Within DFT-r2SCAN, Ti2Co4GeAl (P4/mmm) is found to have a magnetization M of 0.38 μB/atom.
monoclinic C$_4$H$_{12}$Br$_4$CuN$_2$ (C2/c) (external pressure of 12 GPa) was studied in r2SCAN+D3(BJ), where its maximum spin magnetic moment on a single atom equals 0.465 μ_B.